Within r2SCAN, Ti3SrBa2O9 (Cmmm, no. 65) (-1.6% [100] uniaxial strain) is found to have a cell parameter a of 5.528 Å, a unit-cell edge length b of 16.89 Å, a unit-cell edge length c of 3.987 Å, a mass density of 5.799 g/cm³, a mean nearest-neighbor separation of 2.132 Å and a minimum distance from O to its nearest neighbors of 1.960 Å.
Within PBE, Sn3In3ZrCa (P4mm, no. 99) is found to have a cell parameter a of 4.585 Å, a unit-cell edge length c of 9.622 Å, a mass density of 6.830 g/cm³ and a mean nearest-neighbor separation of 3.212 Å.
Pb5S2Se2Te (I4mm, no. 107) (I4mm configuration, 60% heteroatomic pairs) was studied in PBEsol, where its cell parameter a equals 4.317 Å, its unit-cell edge length c equals 30.64 Å, its mass density equals 8.058 g/cm³ and its mean nearest-neighbor separation equals 2.915 Å.
Within PBEsol, Ga2AlBN4 (P3m1) (at 8 GPa) is found to have a cell parameter a of 2.983 Å, a unit-cell edge length c of 9.828 Å, a mass density of 5.115 g/cm³ and a mean nearest-neighbor separation of 1.761 Å.
Ni3FeLi2O8 (R-3m, no. 166) ((0001)-plane biaxial strain: +0.75%) was studied in LDA, where its cell parameter a equals 5.647 Å, its unit-cell edge length c equals 13.56 Å, its mass density equals 4.973 g/cm³, its mean nearest-neighbor separation equals 1.875 Å, its minimum distance from O to its nearest neighbors equals 1.863 Å and its longest O–neighbour distance in the first coordination sphere equals 1.918 Å.
AlIn5Sb6 (Cm, no. 8) (+1.5% [010] uniaxial strain) was studied in PBE, where its cell parameter a equals 23.98 Å, its unit-cell edge length b equals 4.721 Å, its unit-cell edge length c equals 7.984 Å, its mass density equals 5.170 g/cm³, its mean nearest-neighbor separation equals 2.817 Å and its minimum distance from Sb to its nearest neighbors equals 2.718 Å.
Within PBEsol, MnRuO4 (Pmmm, no. 47) is found to have a cell parameter a of 2.975 Å, a unit-cell edge length b of 6.263 Å, a unit-cell edge length c of 6.281 Å, a mass density of 6.245 g/cm³, a mean nearest-neighbor separation of 1.902 Å and a minimum distance from Ru to its nearest neighbors of 1.901 Å.
NbTaO5 (P2/m, no. 10) was studied in PBEsol, where its cell parameter a equals 3.838 Å, its unit-cell edge length b equals 3.852 Å, its unit-cell edge length c equals 13.02 Å, its mass density equals 6.106 g/cm³, its mean nearest-neighbor separation equals 1.925 Å and its conventional-cell β equals 90.67 deg.
SnZrSi2O8 (Immm, no. 71) ((001)-plane biaxial strain: -1.5%) was studied in PBEsol, where its cell parameter a equals 5.799 Å, its unit-cell edge length b equals 6.265 Å, its unit-cell edge length c equals 6.514 Å, its mass density equals 5.531 g/cm³, its mean nearest-neighbor separation equals 1.821 Å and its minimum distance from Zr to its nearest neighbors equals 2.017 Å.
FeRuBi2O6 (R3, no. 146) (+2.4% [0001] uniaxial strain) was studied in PBEsol, where its cell parameter a equals 5.588 Å, its unit-cell edge length c equals 13.61 Å, its mass density equals 9.085 g/cm³, its mean nearest-neighbor separation equals 2.067 Å, its minimum distance from Ru to its nearest neighbors equals 2.021 Å and its longest Ru–neighbour distance in the first coordination sphere equals 2.027 Å.
Within PBEsol, ScTaO2 (Pnnm) (-0.5% biaxial strain in the (100) plane) is found to have a cell parameter a of 4.957 Å, a unit-cell edge length b of 6.057 Å, a unit-cell edge length c of 2.816 Å, a mass density of 10.13 g/cm³, a mean nearest-neighbor separation of 2.227 Å and a minimum distance from O to its nearest neighbors of 2.226 Å.
Measurements on Al2S3 (P61) at ambient pressure find a density of 2.32 g/cm³ (single crystal). Measurements on Al2S3 (hexagonal, P61) at ambient pressure find a = 6.42, c = 17.83 Å. Al2S3 (P61) (at 2 GPa) was studied in LDA, where its cell parameter a equals 6.336 Å, its unit-cell edge length c equals 16.66 Å, its mass density equals 2.583 g/cm³, its mean nearest-neighbor separation equals 2.233 Å and its mean distance between the sulfur site and the 3 closest atoms equals 2.297 Å.